tetragonal Fe6GaTl [P4/mmm, no. 123] | HSE06 hybrid DFT (remark: doubtful: it relaxed to a cell whose proportions differ from the given one's by over 8%) | elastic constant C13: 102.6 GPa | elastic constant C33: 139.8 GPa | elastic constant C44: 63.37 GPa | largest spin moment on one atom: 3.175 μB | Poisson's ratio (Hill average): 0.332
BaAl2Ga2O7 [P63/m], at 4.5 GPa | HSE06 hybrid DFT | elastic constant C13: 100.4 GPa | elastic constant C33: 343.0 GPa | elastic constant C44: 79.62 GPa | Poisson's ratio (Hill average): 0.298 | longitudinal speed of sound in a polycrystal: 7.483 km/s | transverse speed of sound in a polycrystal: 4.011 km/s